Simulation summary

Calculations on SnSi5C6 in P31m with r²SCAN yield a lattice constant a of 5.462 Å and a lattice constant c of 5.171 Å. Calculations on the (100) face of cadmium magnesium selenide Cd2MgSe3 in I-4m2 (6.4 Å slab) with GGA-PBEsol yield a computed smallest direct gap of 1.755 eV. With PET-MAD-S 1.6 (machine-learned potential), we obtain for In2Sn in C2/m an average volume per atom of 26.4 Å^3/atom. Calculations on LaAlFe2O6 in R32 with GGA-PBEsol yield an electronic density of states near the Fermi level (within about 0.4 eV) of 0.448 states/eV per atom, a spin polarisation near the Fermi level of -61.58 % and a maximum spin magnetic moment on a single atom of 2.424 Bohr magnetons.